formula; symmetry; theory; E_form [eV atom⁻¹]
WMo2Pt; Ama2; PET-MAD-S 1.6 (machine-learned potential); -0.09
In4Se3; R-3m; vdW-DF3-opt1; -0.42
InAlSe2; Cc; SevenNet-l3i5 (machine-learned potential); -0.65
Nb2Ga; I4/mmm; RPA@r2SCAN; -0.25